Simulation summary

When orthorhombic HfNiGe₂ (space group Pmc2₁) is calculated with DFT-LDA, the density of states within about 0.2 eV of the Fermi level is 0.562 states/eV per atom.

We ran GGA-PBEsol on GeHfO2S (space group P4/mmm) and found that its electron effective mass is 0.17 electron masses.

We ran GGA-PBEsol on monoclinic PbSi₅C₃Ge₃ (space group Pm) and found that its density is 5.152 g/cm³, its mean distance to the nearest neighbour is 2.067 Å, its lattice constant b is 3.100 Å and its mean distance from the Pb site to its first shell of neighbours is 2.428 Å.

When hexagonal BN (space group P6̄m2) is calculated with PET-OMAD-S (machine-learned potential) (remark: doubtful: it includes the strain energy of another functional's geometry), the formation energy is -1.4 eV per atom. Experiment gives BN (hexagonal (graphite-like), P63/mmc) a formation enthalpy of -254 kJ/mol.